Calculated properties

When a two-dimensional (2D) nanosheet of NbW2S5Te (space group #8) (1 layer) is calculated with rVV10 (remark: doubtful), the workfunction is 5.31 eV.